DFT results

* free-standing (001) slab of polar orthorhombic (Pca21) HfO2 with 6 cation layers, polar axis c, with 1 × (O replaced by 2 F) on each face per 26 Å² cell, faces named by its polarization as cut: one-shot HSE06 on r2SCAN+rVV10 orbitals and geometries (remark: not checked against measurements; the film left that phase as it relaxed, and what it became depends on the search) slab excess energy over the bulk crystal and isolated HF and H2O at 0 K, divided by the combined area of both faces -0.048 J m-2, relative energy (references: monoclinic P21/c bulk, free HF and free H2O, 0 K) 58.8 meV per cation
* a free-standing (011) film of 8 cation layers cut from polar orthorhombic (Pca21) ZrO2, polar axis c, with 2 × (O replaced by 2 F) on each face per 38 Å² cell: PBEsol on r2SCAN+rVV10 geometries (remark: not checked against measurements; includes the effect of the field from its faces' net charge; it may have no barrier to the lower form; only metastable) slab excess energy over the bulk crystal and isolated HF and H2O at 0 K, divided by the combined area of both faces -0.288 J m-2, relative energy (references: monoclinic P21/c bulk, free HF and free H2O, 0 K) -32.9 meV per cation
* free-standing (001) slab of tetragonal (P42/nmc) Hf0.5Zr0.5O2 with 6 cation layers, indexed on a 3.6 × 3.6 × 5.2 Å cell, Hf and Zr in alternate planes, with 1 × (O replaced by 2 F) on each face per 26 Å² cell: one-shot HSE06 on r2SCAN+rVV10 orbitals and geometries (remark: not checked against measurements; the film left that phase as it relaxed, and what it became depends on the search) slab excess energy over the bulk crystal and isolated HF and H2O at 0 K, divided by the combined area of both faces -0.444 J m-2, relative energy (references: monoclinic P21/c bulk, free HF and free H2O, 0 K) 7.2 meV per cation, oxygen-to-fluorine substitution energy of the bare film per O replaced by 2 F (reactant HF, byproduct H2O, negative if favorable) -2.786 eV
* a free-standing (100) film of 2 cation layers cut from rutile (P42/mnm) GeO2, bare: r2SCAN on r2SCAN+rVV10 geometries (remark: not checked against measurements; the film left that phase as it relaxed, and what it became depends on the search) surface excess energy per unit area relative to the parent crystal, averaged over both sides 0.763 J m-2, formation energy from the bulk rutile polymorph (P42/mnm) 602.8 meV per cation, absolute vacuum-level difference between the two surfaces 0.00 eV